Calculated properties

With PBEsol ΔSCF on r²SCAN geometries, we obtain for a beryllium-on-boron substitution paired with a sulfur-on-nitrogen substitution (Be$_{\mathrm{B}}$–S$_{\mathrm{N}}$) in c-boron nitride (charge 0, atom: B with 3 N at 1.54 Å and 1 S at 1.77 Å, 1.8 Å from the defect) (remark: such values missed their lab check, which had only other elements) a core-level B 1s binding-energy shift (relative to the perfect crystal) of -0.20 eV. Calculations on a B atom (bonded to 3 F, and to O of the surface) of intact adsorbed BF3 on hydroxylated monoclinic HfO2(001), with 7.6 bridging OH per nm² (coverage 0.95 per nm²) with PBEsol ΔSCF on r²SCAN+rVV10 geometries (remark: not checked against measurements) yield a core-level B 1s binding-energy shift (relative to B bonded to 3 F in gaseous BF3) of -3.57 eV.